Calculated properties

1. a 3-atom Au cluster on bare GaN(10-10), unreacted with the surface: r2SCAN+rVV10 (remark: this method missed its lab check; the flat form isn't level) energy of the heaped or upright form less the flat-lying form 0.59 eV